DFT results

| Compound | Symmetry | System | Functional | Result |
|---|---|---|---|---|
| CrTi3HfN4 | Cm, No. 8 | - | DFT (r2SCAN) | net magnetization 0.14 μB per atom |
| GdSI | Pmmn, No. 59 | nanosheet, 1 layer | rVV10 | EA 5.02 eV |